Simulation summary

In2 Mg2 O5 [P6₃/mmc] by PET-MAD-S 1.6 (machine-learned potential) => mean atomic volume 12.9 Å³ per atom
ordered MnSe₀.₅Te₀.₅ [C222], [001] axis strained uniaxially by +1% by MACE-MPA-0+D3(BJ) (machine-learned potential) (remark: doubtful) => mean atomic volume 28.2 Å³ per atom
Al3P2As [Imm2] by GFN1-xTB (tight binding) => mean atomic volume 21.4 Å³ per atom
Ti4VCN4 [R3m], +1.5% biaxial strain in the (0001) plane by SevenNet-l3i5 (machine-learned potential) => mean atomic volume 9.7 Å³ per atom